DFT results

1. PtBaK2O4 [I-4m2], +2% biaxial strain in the (001) plane: DFT-PBEsol volume 17.5 Å³/atom
2. Au2LuLaO6 [R32]: SevenNet-l3i5 (machine-learned potential) volume 13.6 Å³/atom
3. Bi2GaSr [P4/mmm]: DFT-PBEsol volume 28.5 Å³/atom
4. Na6PO5Br [F-43m]: SG4 volume 16.2 Å³/atom